Simulation summary

gallium on the hafnium site near the interface of a-HfO2 on a-InGaZn4O7, 3.8 Å into the amorphous HfO2 from interface 1, at a site bonded to 7 O, Fermi level at the VBM of amorphous InGaZn4O7, against α-Ga and hcp Hf by HSE06 (remark: one site in one model; includes a wider rearrangement of the stack; not converged with the cell's size; a hybrid's energy for a metal is a doubtful reference; not checked against measurements) -> defect formation energy in charge state 0 7.37 eV
adsorbed CH2CCH on Mo(110) by r²SCAN+rVV10//rev-vdW-DF2 (remark: the same calculation in rev-vdW-DF2 missed its lab check) -> formation energy (reference species: CH4(g), H2(g)) 1.86 eV
interstitial H near the Al2O3/GaN(0001) interface, 2.5 Å into the GaN from interface 1, the Ga face, (0001), of GaN against Al2O3, bonded to 1 N at charge +1, bonded to 2 Ga at charge -1, Fermi level at the VBM of GaN, against H2 molecules by HSE06 (remark: one site in one model; its depth differs with its charge; not checked against measurements) -> defect formation energy in charge state +1 -1.41 eV
Ni(CH3CH(CH2)NCHCHNCH(CH3)CH3) adsorbed on Ni-terminated δ-Ni2Si(100) (axes b < a < c) by optB88-vdW//rev-vdW-DF2 (remark: the same calculation in rev-vdW-DF2 missed its lab check) -> reaction energy to form it from solid nickel and gaseous CH4, NH3 and H2 6.51 eV
an O vacancy near the interface of amorphous HfO2 on amorphous InGaZnO4, 1.8 Å into the amorphous HfO2 from interface 1, at a site bonded to 3 Hf, Fermi level at the VBM of amorphous InGaZnO4, against O2 molecules by HSE06 (remark: one site in one model; a charge may be bound only by the small cell; not checked against measurements) -> defect formation energy in charge state 0 6.02 eV
F dopant at the O site of amorphous In-Zn-O with cation ratio In:Zn = 1:5, site-averaged, Fermi level at the conduction band minimum (n-type limit), ½F2 and ½O2 references by DD-PBE0 (remark: a learned potential made the glass; not checked against measurements) -> formation energy in charge state +1 -0.85 eV
adsorbed CHCCCHCC on Ru(10-11) by RPBE//rev-vdW-DF2 (remark: the same calculation in rev-vdW-DF2 missed its lab check) -> formation energy (reference species: CH4(g), H2(g)) 7.92 eV
water molecule taken up intact or as two OH groups by an amorphous oxide of indium, gallium and zinc in the atomic ratio 2:1:2, at a site beside a void where it rests at charge 0 as a whole molecule, with O bonded to Zn at 2.07 Å, Fermi level at the conduction band minimum, against water vapour by HSE06 (remark: a learned potential made the glass; not checked against measurements, and a related check on crystals missed; without dispersion; one site in one model) -> formation energy in charge state 0 -0.28 eV
adsorbed CH2CHCCH2 on Rh(111) by optB88-vdW//rev-vdW-DF2 (remark: the same calculation in rev-vdW-DF2 missed its lab check) -> formation energy (reference species: CH4(g), H2(g)) 2.99 eV
Cu(hfac) adsorbed on Al-terminated θ-CuAl2(001), hfac: hexafluoroacetylacetonate by rev-vdW-DF2 (remark: this method missed its lab check) -> formation energy referenced to solid Cu and gas-phase H2O, CH4, HF and H2 6.91 eV
adsorbed CH3C(CH2)N on Co(0001) by r²SCAN+rVV10//rev-vdW-DF2 (remark: the same calculation in rev-vdW-DF2 missed its lab check) -> E_f [CH4(g)/NH3(g)/H2(g) reference] 2.42 eV
interstitial F in amorphous In-Ga-Zn oxide (In:Ga:Zn = 2:1:1), at a site where it rests at charge -1 as a fluoride ion, with F bonded to Zn at 1.96 Å, Zn at 2.03 Å, Fermi level at the conduction band minimum, against ½F2 by HISS (remark: a learned potential made the glass; not checked against measurements; one site in one model) -> formation energy in charge state -1 -3.62 eV
peroxide O-O bond arising from self-trapping of holes (net charge +2) in InGaZnO4 glass cooled at 3 K ps⁻¹, within a few Å of a VBM O site (initial bond lengths: O–Ga 1.80 Å, O–Zn 1.91 and 1.98 Å), E_F = E_CBM, vs. defect-free film by HISS (remark: a learned potential made the glass; not checked against measurements, and a related check on crystals missed; one site in one model) -> formation energy in charge state +2 4.65 eV
N_ad on the Al/Sc-terminated (111) facet of Al3Sc by rev-vdW-DF2 (remark: this method missed its lab check) -> formation energy (reference species: NH3(g), H2(g)) -0.36 eV
Co(CO)2(NO) adsorbed on Al/Co-terminated CoAl(110) by optB88-vdW//rev-vdW-DF2 (remark: the same calculation in rev-vdW-DF2 missed its lab check) -> formation energy referenced to solid Co and gas-phase CH4, H2O, NH3 and H2 3.68 eV
adsorbed CF2 on Cu(111) by r²SCAN+rVV10//rev-vdW-DF2 (remark: the same calculation in rev-vdW-DF2 missed its lab check) -> E_f [HF(g)/CH4(g)/H2(g) reference] 3.23 eV